Calculated properties

Calculations on Cu2ZrO3 [P-1] with r²SCAN yield a formation energy of -2.04 eV per atom.